MgZn2-type YTc₂ (10-12) by DFT (r2SCAN) → work function 3.23 eV
YZnAl (space group P63/mmc), (10-14) surface by DFT (r2SCAN) → work function 3.76 eV